Calculated properties

With r2SCAN, we obtain for H_i in PtY2Ge (Amm2) a binding energy of one added H atom of 0.49 eV, a volume that one added H atom takes up of 4.0 Å³ and a change of the cell's net moment with one H atom added of 0.00 μB.

With r2SCAN, we obtain for H_i in Al2GaN3 (Cc) a binding energy of one added H atom of -2.94 eV, a volume that one added H atom takes up of 7.9 Å³ and a change of the cell's net moment with one H atom added of 1 μB.

With r2SCAN, we obtain for interstitial H in Co24Ni5 (I-43m) a binding energy of one added H atom of -0.34 eV and a volume that one added H atom takes up of 2.7 Å³.

With r2SCAN, we obtain for H_i in ZrSr6O8 (Fm-3m) a binding energy of one added H atom of -1.89 eV, a volume that one added H atom takes up of 8.9 Å³ and a change of the cell's net moment with one H atom added of 1 μB.

Calculations on H_i in Ni3Ge2 (Pnma) with r2SCAN yield a binding energy of one added H atom of -0.50 eV, a volume that one added H atom takes up of 3.5 Å³ and a change of the cell's net moment with one H atom added of 0.00 μB.

With revTPSS, we obtain for H_i in TiCrN2 (I41/amd) (remark: in a cell of 16 atoms) a binding energy of one added H atom of -2.43 eV and a volume that one added H atom takes up of 3.8 Å³.

Calculations on H_i in Bi2Pd15Y3 (P4/mmm) with r2SCAN yield a binding energy of one added H atom of 0.31 eV, a volume that one added H atom takes up of 3.0 Å³ and a change of the cell's net moment with one H atom added of 0.00 μB.

Calculations on H_i in Ni3Co2 (P4132) with r2SCAN yield a binding energy of one added H atom of -0.19 eV, a volume that one added H atom takes up of 1.2 Å³, a change of the cell's net moment with one H atom added of -0.57 μB and a net moment lost on adding one H atom of 0.57 μB.

Calculations on H_i in Ga3Ni8Fe (P4/mmm) with r2SCAN yield a binding energy of one added H atom of 0.41 eV, a volume that one added H atom takes up of 1.8 Å³, a change of the cell's net moment with one H atom added of -0.93 μB and a net moment lost on adding one H atom of 0.93 μB.

With r2SCAN, we obtain for H_i in Ta2Ti6C7 (Fm-3m) a binding energy of one added H atom of 0.79 eV, a volume that one added H atom takes up of 0.1 Å³ and a change of the cell's net moment with one H atom added of 0.00 μB.

With r2SCAN, we obtain for H_i in HgPd8K3 (Cm) a binding energy of one added H atom of 0.63 eV, a volume that one added H atom takes up of 5.7 Å³ and a change of the cell's net moment with one H atom added of -0.39 μB.

With r2SCAN, we obtain for H_i in W2B3 (Cmcm) a binding energy of one added H atom of -1.84 eV, a volume that one added H atom takes up of 3.2 Å³ and a change of the cell's net moment with one H atom added of 0.00 μB.

Calculations on H_i in W8C7 (P-6m2) with r2SCAN yield a binding energy of one added H atom of -0.03 eV, a volume that one added H atom takes up of 0.6 Å³ and a change of the cell's net moment with one H atom added of 0.00 μB.

Calculations on interstitial H in ReCoP (Pnma) with r2SCAN yield a binding energy of one added H atom of -1.50 eV, a volume that one added H atom takes up of 3.0 Å³ and a change of the cell's net moment with one H atom added of -0.02 μB.

With r2SCAN, we obtain for H_i in PtFe3 (Pm-3n) a binding energy of one added H atom of -0.45 eV, a volume that one added H atom takes up of 2.2 Å³, a change of the cell's net moment with one H atom added of -0.33 μB and a net moment lost on adding one H atom of 0.33 μB.

With r2SCAN, we obtain for interstitial H in Ni4Ga3Al (Im-3m) a binding energy of one added H atom of -0.95 eV, a volume that one added H atom takes up of 4.0 Å³ and a change of the cell's net moment with one H atom added of 0.00 μB.